| Compound | Symmetry | System | Method | Remark | Result | experimental value |
|---|---|---|---|---|---|---|
| MgAg2Al | Fm-3m | (110) surface, 4.6 Å film | DFT-PBEsol | doubtful: it includes the strain energy of another functional's geometry | surface energy γ 0.93 J m-2 | - |
| Ba-In-Bi compound Ba2InBi | #38 | - | PET-OMAD-S (machine-learned potential) | - | K_0 25 GPa | - |
| Fe-Co-Al compound Fe2CoAl | #123 | neutral N at an interstitial site, 32-atom supercell, elemental reference states | DFT-r2SCAN | doubtful: it includes the strain energy of another functional's geometry | defect formation enthalpy ΔH_f 0.46 eV | - |
| SnGeSSe | #26 | - | rev-vdW-DF2 | - | atomic volume 24.2 Å^3/atom | - |
| Y3InC | Pm-3m | neutral Y-on-In antisite, 35-atom cell | DFT-r2SCAN | doubtful: the moment doesn't fit the electron count, so bands are partly filled on this k-mesh | net spin magnetisation per cell 5.128 μB; largest local magnetic moment (spin contribution) 1.046 μB | - |
| yttrium tantalum niobium oxide Y2TaNbO8 | #3 | - | DFT-PBEsol | - | hole effective mass (harmonic mean over directions) 1.764 m0; E_mix (ref. YNbO4 and YTaO4, both P2/c) 0.171 meV/atom | - |
| corundum-type indium(III) oxide | - | (0001) face, 9.7 Å thin film | DFT (LDA) | - | E_vac − E_CBM 5.64 eV | In2O3 (Ia-3): electron affinity = 4.5 eV |
| potassium germanium iodide (KGeI3) | #160 | - | HSE06@PBE | - | theoretical E_gap 1.55 eV | - |